Calculated properties

Within r2SCAN, ScFe8In4 intermetallic (No. 139) is found to have a volume of 15.8 Å³ per atom.
LiBa2ZnFeN3 (No. 9) was studied in PBEsol+DMFT at 600 K, where its relative DMFT spectral weight of the magnetic ions at the poorer gap edge (taken as 0 for no gap or a gap set by a wide band) equals 31 %.
Within r2SCAN, AgAu3In intermetallic (No. 11) is found to have a formation enthalpy of -0.11 eV atom⁻¹.
Within r²SCAN+U, chromium jarosite (KCr3(SO4)2(OH)6) (remark: the magnetic order is undecided) is found to have a largest atom-resolved magnetic moment of 2.44 μ_B, a μ_0M_s of 0.13 T and an energy gain of the FM state over the most stable alternative spin configuration of -4 meV per magnetic atom. When it is measured, the ordered moment is 1.1 μB (jarosite, for Cr).
cobalt aluminum silicide (Co5Al4Si) (No. 123) was studied in r2SCAN, where its formation enthalpy equals -0.52 eV atom⁻¹.
The (11-1) surface of Ca2CrNbO6 (P21/c) was studied in r2SCAN, where its E_surf equals 1.43 J/m2.
CaMgAl intermetallic (No. 74) was studied in r²SCAN+rVV10, where its crystallographic density Dx equals 2.10 g/cm3, its energy relative to competing phases equals 36 meV/atom, its cohesive energy equals 2.81 eV atom⁻¹ and its DOS at EF equals 0.55 per eV per atom.
ordered In0.5Al0.5O (No. 166) was studied in HSE06 (remark: without spin-orbit coupling), where its calculated energy band gap equals 0.00 eV.
potassium bismuth sulfide (KBi5S8) (No. 8) was studied in HSE06, where its net spin moment equals 0.00 Bohr magnetons per atom.
MnCo intermetallic (No. 123) was studied in revTPSS, where its crystallographic density Dx equals 8.89 g/cm3 and its DOS at EF equals 0.57 per eV per atom.
lead hexafluorozirconate (PbZrF6) (No. 67) was studied in r2SCAN, where its crystallographic density Dx equals 6.07 g/cm3, its energy relative to competing phases equals -10 meV/atom and its cohesive energy equals 5.25 eV atom⁻¹. Experiment gives PbZrF6 (Cmme) a density of 5.9 g/cm³.
Mg3SeS2 (Cc) was studied in the RPA on formation and cohesion (on r²SCAN's orbitals), where its cohesive energy in the random-phase approximation equals 3.63 eV atom⁻¹ and its formation energy from exact exchange plus RPA correlation (EXX+RPA) equals -1.64 eV atom⁻¹.
zinc beryllium telluride (ZnBe2Te3) (No. 9) was studied in HSE06, where its calculated energy band gap equals 2.77 eV.
Within r2SCAN, TiMo intermetallic (No. 65) is found to have a net spin moment of 0.00 Bohr magnetons per atom.
Within r²SCAN, from the Fermi surface, niobium nickel arsenide (NbNiAs) (No. 62) is found to have a ⟨ħω_p⟩ of 2.10 eV.
Within r²SCAN+rVV10, calcium platinum antimonide (CaPtSb) (No. 62) is found to have a volume of 22.0 Å³ per atom.